r2SCAN+rVV10 predicts that cubic Li2Te (111) with a pyrite-type CuS2 (100) overlayer (remark: this method failed a lab check: work of separation) has a work of separation of 0.415 J/m².

r2SCAN+rVV10 gives P4132 Ta3Al2C(110) on Fm-3m LiI(110) (remark: this method failed a lab check: work of separation) a work of separation of 0.687 J/m².

r2SCAN+rVV10 gives cubic HfN (100) with a hexagonal ScB2 (10-11) overlayer a work of separation of 2.22 J/m², a shortest distance across of 2.38 Å and a contact potential of 1.63 eV.

r2SCAN+rVV10 predicts that cubic C (111) with a hexagonal Cd (0001) overlayer (remark: this method failed a lab check: work of separation) has a work of separation of 0.731 J/m².

r2SCAN+rVV10 predicts that I4/m Ti5Se4(100) on P42/mnm SnO2(110) (remark: this method failed a lab check: work of separation) has a work of separation of 1.04 J/m².

r2SCAN+rVV10 gives Pnma Mg2SiO4(101) on P63mc GaN(10-10) a work of separation of 1.76 J/m², a shortest distance across of 1.93 Å and an interface dipole of -1.38 eV.

r2SCAN+rVV10 gives orthorhombic AlGaN2 (010) [wurtzite (10-10)] with a cubic ScN (100) overlayer a work of separation of 1.22 J/m², a shortest distance across of 2.13 Å and an interface dipole of -1.16 eV.

r2SCAN+rVV10 predicts that trigonal SnS2 (0001) with a trigonal MgBr2 (0001) overlayer has a work of separation of 0.236 J/m², a shortest distance across of 3.84 Å and an interface dipole of -0.0266 eV.

r2SCAN+rVV10 predicts that defect chalcopyrite ZnAl2Te4 (100) with a fcc Pt (100) overlayer (remark: this method failed a lab check: work of separation) has a work of separation of 2.48 J/m².

r2SCAN+rVV10 gives hexagonal GaN (0001)A with a fcc Co (111) overlayer (remark: this method failed a lab check: work of separation) a work of separation of 3.28 J/m².

r2SCAN+rVV10 predicts that orthorhombic Ta3N5 (001) with a rhombohedral InF3 (01-12) overlayer, coincidence cell 2 has a work of separation of 1.10 J/m², a shortest distance across of 2.10 Å and an interface dipole of 0.584 eV.

r2SCAN+rVV10 predicts that Fm-3m RbF(100) on Fm-3m CaS(100), fit 2 has a work of separation of 0.299 J/m², a shortest distance across of 2.29 Å and an interface dipole of -1.96 eV.